First-principles data

La2Ni2O3N [No. 69]
functional: DFT-PBEsol
remark: doubtful: the cell and its end members may not have kept one structure
energy of mixing from LaNiO2 and LaNiN2 in the P4/mmm structure: -34.45 meV/atom